rev-vdW-DF2 gives gaseous Fe(C8H14NO)2 (C8H14NO has SMILES CC([O-])=CC(C)=NC(C)C) (from the crystal with space group Iba2, 4 formula units per primitive cell) a lowest harmonic frequency of 37 cm^-1.
HSE06 on r²SCAN geometries gives an extra Ir atom in amorphous Si2N2O (charge +2, Fermi level at mid-gap, mean over cells' lowest sites) (remark: not checked against measurements; a learned potential made the glass; the guest binds to a flaw of the glass in some cells) a formation energy with μ_Ir set to the energy of an isolated Ir atom of -1.00 eV.
r2SCAN predicts that W substituting for Co at the coincidence interface of Si-terminated CoSi2(111) with Ru(0001) (replacing one Co atom 1.4 Å from the interface, one solute per 0.86 nm², 7:13 commensurate surface cells, twist angle 5.2°, in-plane strains of 2% and 2% in Ru) (remark: not checked against measurements; an idealized interface, with no sites tried inside the Ru) has a segregation energy from its most stable form, off the lattice sites beside an empty Co site, in bulk CoSi2 (negative if bound) of -1.39 eV.
r²SCAN+rVV10//rev-vdW-DF2 predicts that CH2OH adsorbed on ethylbenzene-precovered Mo(321) (1.2 PhEt/nm²) (1.67 nm² cell, PhEt: ethylbenzene) (remark: the same calculation in rev-vdW-DF2 missed its lab check on clean surfaces; the clean surface's cell may differ in width) has an E_ads − E_ads(clean surface), positive if weaker of 0.10 eV.
optB86b-vdW on r²SCAN geometries gives Ti migration by the vacancy mechanism in RuSi (Pm-3m) (on Si's site, paired with a vacancy of Si) (remark: not checked against measurements; activation energies built on it missed their lab check) a migration energy for three-dimensional diffusion of 3.71 eV and a highest transition-state energy among the impurity hops, referenced to the ground-state impurity–vacancy complex of 3.71 eV.
HSE06 predicts that near-interfacial O_i defect in an a-Al2O3/a-SiO2 stack (amorphous SiO2 layer, 5.5 Å away from interface 1, bonded to 2 silicon atom(s) when the charge is +1 and 2 when it is -2) (remark: one site in one model; the defect moves or rebonds away from this site; its depth differs with its charge) has a total spin magnetic moment (q = -2) of 0.00 Bohr magnetons, a d_min of the O atom (bond to Si, q = -2) of 1.597 Å and an intrinsic atomic orbital (IAO) partial charge of O in charge state -2 of -0.92 e.
LAK ΔSCF on r²SCAN geometries predicts that an O atom (of a hydroxyl; neighbours Zn at 1.99 Å (which has 4 O), Zn at 2.04 Å (4 O), Zn at 2.16 Å (5 O); H at 1.024 Å; 1.02 Å from the defect) at interstitial H (charge +1; as a hydroxyl; nearest metals Zn at 2.2 Å, Zn at 2.4 Å, Zn at 2.5 Å, Zn at 2.6 Å and Zn at 3.0 Å) in a-InZnO (In:Zn = 1:5) (remark: a learned potential made the glass; includes a lasting rearrangement of the glass; without the cell's charged background, about 0.2 eV higher per unit of positive charge) has an O 1s core-level binding energy shift relative to the O average in the defect-free film of 1.34 eV.
harmonic transition-state theory on rev-vdW-DF2 gives the reaction HCOOH* → HCO* + OH* on Ru(0001) precovered with 3.1 Me-amd per nm² (1.59 nm² cell, Me-amd: N,N'-dimethylacetamidinate) (remark: this method missed its lab check on clean surfaces' barriers; any barrier to entering the layer is left out) a log10 γ (reaction probability per gas-phase collision with the surface, no blocking by the layer, 300 °C) of -5.0.